formula	space group	system	observed	theory	result
orthorhombic CoCrMgO₄	Imma	temperature: 300	-	Boltzmann equation in r²SCAN+U	average phonon linewidth-to-frequency ratio at 300 K from the Boltzmann transport equation with r2SCAN+U 0.45 %; wave-like tunneling fraction of the lattice thermal conductivity at 300 K from the Boltzmann transport equation with r2SCAN+U 0.72 %
tetragonal Ag₂GeS₄Zn	P4̄2m	-	Ag2GeS4Zn (tetragonal): density = 4.6799 g/cm³ (calculated from X-ray lattice parameters)	r²SCAN	mass per unit volume 4.67 g/cm3; energy above the convex hull of competing phases 36 meV per atom; cohesive energy of the solid 3.31 eV per atom